| Crystal | Symmetry | Functional | Remark | ΔE$_{mix}$ vs. F222 AgIn$_2$NiBi$_2$ and F222 AgIn$_2$NiSb$_2$ [meV/atom] |
|---|---|---|---|---|
| Ag2In4Ni2Bi3Sb | C2 | HSE06 | doubtful: the cell and its end members may not have kept one structure | -4.751 |